Simulation summary

According to DFT-LDA, AsN6PZn4 [Cm] has a hole effective mass mh* harmonically averaged over directions of 0.844 m₀ and a formation energy referenced to the Cmc21 phases of Zn2PN3 and Zn2AsN3 of 4.613 meV per atom.
At the PET-OMat-S (machine-learned potential) level, CGaV2 [R-3m] (remark: without LO-TO splitting) shows a maximum zone-center phonon frequency (no LO-TO splitting) of 689 cm-1.